First-principles data

r2SCAN+rVV10 run on rock salt Al0.75Sc0.25N with Ge on 12.5% of the cation sites and compensating vacancies on 4.17% of the cation sites, stress-free, one quasi-random Al28Sc12Ge6N48 cell (remark: the same calculation in HSE06 missed its lab check) finished: computed band gap (counting any defect levels) = 2.29 eV